crystal & space group & system & method & remark & result & experiment \\
\hline
NaNbO3 & Pm-3m & at 4 GPa & DFT (r2SCAN) & doubtful & direction-averaged hole mass m$_{h}$ (harmonic mean) 1.568 m0 & - \\
double perovskite NbLa$_{2}$LiO$_{6}$ & - & [001] axis strained by +1%, remaining dimensions unchanged & DFT (PBEsol) & doubtful & direction-averaged hole mass m$_{h}$ (harmonic mean) 2.347 m0 & - \\
V$_{2}$O$_{5}$ & Pbam, #55 & sheared by +1.5% between the [010] and [001] axes & DFT (PBEsol) & doubtful: it relaxed to a cell whose proportions differ from the given one's by over 8% & direction-averaged hole mass m$_{h}$ (harmonic mean) 2.704 m0; strain-induced change in total energy 0.290 meV per atom; shear stress τ 0.443 GPa & - \\
Pb2HgSnS4 & R-3m & - & DFT (PBEsol) & doubtful: the gap is so narrow that the bands may be inverted & direction-averaged hole mass m$_{h}$ (harmonic mean) 0.334 m0 & - \\
In3GaTe4 & - & sheet, -1.5% uniaxial strain along a shortest lattice vector & DFT (r2SCAN) & - & direction-averaged hole mass m$_{h}$ (harmonic mean) 2.879 m0; strain-induced change in total energy 1.442 meV per atom; σ$_{2D}$ (uniaxial, tensile positive) -0.765 N/m & - \\
Ti$_{4}$Ba$_{3}$SrO$_{12}$ & Amm2, #38 & - & optB88-vdW & doubtful & direction-averaged hole mass m$_{h}$ (harmonic mean) 1.176 m0 & - \\
InScY$_{6}$N$_{8}$ & P2/m, #10 & - & r²SCAN+rVV10 & - & direction-averaged hole mass m$_{h}$ (harmonic mean) 0.491 m0 & - \\
C$_{10}$H$_{8}$Br$_{2}$F$_{2}$N$_{2}$Pd & P$\bar{1}$, #2 & under 1 GPa & r²SCAN+rVV10 & doubtful & direction-averaged hole mass m$_{h}$ (harmonic mean) 2.497 m0 & - \\
Mn$_{2}$Ag$_{2}$NiO$_{6}$ & R3, #146 & under 6 GPa & DFT (PBEsol) & doubtful & direction-averaged hole mass m$_{h}$ (harmonic mean) 3.321 m0 & - \\
Cd$_{6}$S$_{2}$Se$_{3}$Te & Pm, #6 & uniaxial strain ∥ [001]: -0.8% & GLLB-SC & - & direction-averaged hole mass m$_{h}$ (harmonic mean) 0.312 m0 & - \\
Al$_{4}$CdSb$_{4}$Se & R3m, #160 & uniaxial strain ∥ [11$\bar{2}$0]: +2.4% & DFT-LDA & - & direction-averaged hole mass m$_{h}$ (harmonic mean) 0.171 m0 & - \\
C4H9NO4Se & Pc & at 4.5 GPa & rVV10 & - & direction-averaged hole mass m$_{h}$ (harmonic mean) 1.379 m0 & - \\
3R-GaAgO$_{2}$ & - & uniaxial strain ∥ [0001]: -0.8% & DFT (r2SCAN) & doubtful & direction-averaged hole mass m$_{h}$ (harmonic mean) 0.707 m0 & - \\
C$_{6}$H$_{6}$N$_{2}$O$_{4}$S & Cc, #9 & - & r²SCAN+D3(BJ) & doubtful & direction-averaged hole mass m$_{h}$ (harmonic mean) 2.868 m0 & - \\
PbSe & Cmcm, #63 & at the lattice parameters of PbS & vdW-DF-C09 & doubtful & direction-averaged hole mass m$_{h}$ (harmonic mean) 0.118 m0 & unstrained PbSe (Fm-3m): hole mass 0.34 m_e (weighted average) \\
Si$_{2}$H$_{2}$Cl$_{4}$ & P2$_{1}$/c, #14 & - & r²SCAN+rVV10 & doubtful & direction-averaged hole mass m$_{h}$ (harmonic mean) 5.923 m0 & - \\
C$_{6}$Cl$_{6}$ & P2$_{1}$/c, #14 & - & HSE06+D3 & doubtful & direction-averaged hole mass m$_{h}$ (harmonic mean) 3.524 m0 & - \\
PtCaO$_{3}$ & P6$_{3}$22, #182 & - & r²SCAN+D3(BJ) & doubtful & direction-averaged hole mass m$_{h}$ (harmonic mean) 2.340 m0 & - \\
Hf$_{2}$Ga$_{2}$O$_{7}$ & C2/m, #12 & - & DFT (r2SCAN) & - & direction-averaged hole mass m$_{h}$ (harmonic mean) 1.754 m0 & - \\
KRb2I3Br6 & C2/m, monoclinic & - & hybrid DFT (HSE06) & doubtful & direction-averaged hole mass m$_{h}$ (harmonic mean) 1.424 m0 & - \\
C$_{16}$H$_{10}$ZnN$_{4}$S$_{4}$ & C2, #5 & (010) plane strained biaxially by -1% & DFT-LDA & - & direction-averaged hole mass m$_{h}$ (harmonic mean) 4.148 m0 & - \\
BiSr$_{2}$SbO$_{4}$BrCl & Pm, #6 & under 8 GPa & DFT (r2SCAN) & - & direction-averaged hole mass m$_{h}$ (harmonic mean) 1.190 m0 & - \\
davemaoite (CaSiO$_{3}$) & Pm$\bar{3}$m, #221 & [001] axis strained by -4.5%, remaining dimensions unchanged & DFT (PBEsol) & - & direction-averaged hole mass m$_{h}$ (harmonic mean) 0.856 m0; strain-induced change in total energy 25.72 meV per atom; uniaxial stress (+ tensile, − compressive) -21.52 GPa & - \\
GeP$_{2}$O$_{6}$F$_{2}$ & P$\bar{3}$, #147 & - & mBEEF & - & direction-averaged hole mass m$_{h}$ (harmonic mean) 3.146 m0 & - \\